First-principles data

Q: What does HSE06 give for Va_{Sb} (q = 0) in trigonal BaSrAg2Sb2 [P-3m1] (24-atom cell, chemical potentials of the pure elements) (remark: doubtful: it includes the strain energy of another functional's geometry)?
A: The formation energy E_f is 3.38 eV.

Q: What does r2SCAN+D3(BJ) give for Y_{Sc} (next to 3 Se and 3 Te) in triclinic Sc3Te2Se2 [P-1] (substitution level 1/12) (remark: doubtful: it includes the strain energy of another functional's geometry)?
A: The energy of substitution is -0.38 eV.

Q: What does PBEsol give for a (110)-oriented tetragonal Y3PdZn2 surface [P4/mmm] (t_film = 9.9 Å)?
A: The density of states within about 0.2 eV of the Fermi energy is 0.835 states/eV per atom.

Q: What does HSE06 give for monoclinic Ca3Ir2Ge4 [C2/m] (remark: doubtful: it includes the strain energy of another functional's geometry)?
A: The formation enthalpy is -0.68 eV per atom.